Simulation summary

| compound | space group | system | method | theoretical energy band gap [eV] | observed |
|---|---|---|---|---|---|
| CClN | Pmmn, no. 59 | P = 1.5 GPa | rMGGAC | 6.41 | - |
| EuGe2-type barium disilicide | - | P = 1 GPa | HSE06 | 0.00 | BaSi2 (orthorhombic, BaSi2 type, Pnma) at ambient pressure: band gap 1.3 eV (300 K, indirect; one of two listed values) |